Computed values

Q: What does LAK on r2SCAN geometries give for an In atom (bonded to 5 O; to 6 O without the defect; 2.28 Å from the defect) at an O vacancy (charge 0; the missing O was bonded to 4 In; nearest metals In at 1.8 Å, In at 2.1 Å, In at 2.3 Å, In at 2.7 Å and Ga at 3.7 Å) in amorphous In-Ga oxide (In:Ga = 2:1) (remark: such values missed their lab check, which had only other elements; a learned potential made the glass)?
A: The C_Q (e²qQ/h) of ¹¹⁵In is 181 MHz.

Task: estimate the HSE06 on r2SCAN geometries result for an In atom (bonded to 6 O at 2.12 to 2.35 Å) in amorphous mixed oxide of indium, gallium and zinc in the atomic proportions 3:1:1 (pristine, quenched model 6) (remark: such values missed their lab check, which had only other elements; a learned potential made the glass).
Answer: C_Q (e²qQ/h) of ¹¹⁵In -80 MHz

Q: What does HSE06 on r2SCAN geometries give for an In atom (bonded to 4 O at 2.03 to 2.18 Å) in amorphous mixed oxide of indium, gallium and zinc in the atomic proportions 2:1:2 (pristine, quenched model 6) (remark: such values missed their lab check, which had only other elements; a learned potential made the glass)?
A: The C_Q (e²qQ/h) of ¹¹⁵In is 251 MHz.

Task: estimate the r²SCAN result for an In atom (bonded to 6 O; 2.48 Å from the defect) at interstitial H (charge -1; as a hydroxyl; nearest metals Zn at 2.5 Å, In at 2.5 Å, In at 2.7 Å, In at 2.8 Å and In at 3.0 Å) in amorphous mixed oxide of indium, gallium and zinc in the atomic proportions 4:1:1 (remark: such values missed their lab check, which had only other elements; a learned potential made the glass; metals trap two of the electrons, and in HSE06 such forms are almost never as stable as charge +1; includes a lasting rearrangement of the glass).
Answer: C_Q (e²qQ/h) of ¹¹⁵In -281 MHz and asymmetry ηQ of the quadrupole coupling tensor 0.43

Task: estimate the r²SCAN result for an In atom (bonded to 6 O at 2.08 to 2.37 Å) in amorphous mixed oxide of indium, gallium and zinc in the atomic proportions 5:1:3 (pristine, quenched model 6) (remark: such values missed their lab check, which had only other elements; a learned potential made the glass).
Answer: C_Q (e²qQ/h) of ¹¹⁵In 221 MHz and asymmetry ηQ of the quadrupole coupling tensor 0.62

Q: What does r²SCAN give for an In atom (with a share of the trapped electrons; neighbours O at 2.07, 2.30 and 2.31 Å; nearest metal In at 2.80 Å; 1.41 Å from the defect) at an O vacancy with one H 3.0 Å away (charge -1; as H on metal; the missing O was bonded to 2 In and 1 Zn; the metals nearest to the vacant site are In at 1.4 Å, In at 2.4 Å, Zn at 2.6 Å, Ga at 3.1 Å and In at 3.7 Å) in a-InGaZnO4 at a low density of 4.75 g/cm³ (remark: such values missed their lab check, which had only other elements; a learned potential made the glass; metals trap two of the electrons, and in HSE06 such forms are almost never as stable as charge +1)?
A: The C_Q (e²qQ/h) of ¹¹⁵In is -405 MHz and the asymmetry ηQ of the quadrupole coupling tensor is 0.17.

Task: estimate the r²SCAN result for an In atom (bonded to 4 O at 2.09 to 2.13 Å) in amorphous In2O3 (defect-free, quenched sample 6) (remark: such values missed their lab check, which had only other elements; a learned potential made the glass; the sign means little, as η is near 1).
Answer: C_Q (e²qQ/h) of ¹¹⁵In -279 MHz and asymmetry ηQ of the quadrupole coupling tensor 0.91

Q: What does r²SCAN give for an In atom (bonded to 6 O; 2.80 Å from the defect) at an O vacancy with one H 3.1 Å away (charge -1; as H on metal; the missing O was bonded to 4 In; the metals nearest to the vacant site are In at 1.7 Å, In at 1.9 Å, In at 2.2 Å, In at 3.1 Å and In at 3.7 Å) in amorphous In-Ga-Zn oxide (In:Ga:Zn = 10:1:1) (remark: such values missed their lab check, which had only other elements; a learned potential made the glass; it may ionize in a larger cell; metals trap two of the electrons, and in HSE06 such forms are almost never as stable as charge +1)?
A: The C_Q (e²qQ/h) of ¹¹⁵In is 325 MHz and the asymmetry ηQ of the quadrupole coupling tensor is 0.50.

Task: estimate the r²SCAN result for an In atom (bonded to 5 O at 2.02 to 2.32 Å) in indium gallium oxide (amorphous, 3 In per 1 Ga) (pristine, quenched model 6) (remark: such values missed their lab check, which had only other elements; a learned potential made the glass).
Answer: C_Q (e²qQ/h) of ¹¹⁵In 272 MHz and asymmetry ηQ of the quadrupole coupling tensor 0.85

Q: What does HSE06 on r2SCAN geometries give for an In atom (bonded to 6 O at 2.09 to 2.35 Å) in amorphous In-Zn oxide (In:Zn = 2:1) (defect-free, quenched sample 5) (remark: such values missed their lab check, which had only other elements; a learned potential made the glass)?
A: The C_Q (e²qQ/h) of ¹¹⁵In is 165 MHz.

Q: What does r²SCAN give for an In atom (bonded to 6 O; to 5 O without the defect; 2.54 Å from the defect) at an O vacancy (charge +2; the missing O was bonded to 2 In and 1 Ga; nearest metals Ga at 2.3 Å, In at 2.5 Å, In at 2.6 Å, Zn at 2.9 Å and In at 3.1 Å) in amorphous mixed oxide of indium, gallium and zinc in the atomic proportions 3:2:1 (remark: such values missed their lab check, which had only other elements; a learned potential made the glass)?
A: The C_Q (e²qQ/h) of ¹¹⁵In is 287 MHz and the asymmetry ηQ of the quadrupole coupling tensor is 0.14.

Q: What does LAK on r2SCAN geometries give for an In atom (bonded to 5 O; to 6 O without the defect; 2.48 Å from the defect) at an O vacancy (charge +2; the missing O was bonded to 2 In, 1 Ga and 1 Zn; nearest metals In at 2.3 Å, In at 2.5 Å, Ga at 2.5 Å, Zn at 2.5 Å and In at 3.3 Å) in amorphous mixed oxide of indium, gallium and zinc in the atomic proportions 1:2:1 (remark: such values missed their lab check, which had only other elements; a learned potential made the glass)?
A: The C_Q (e²qQ/h) of ¹¹⁵In is 341 MHz.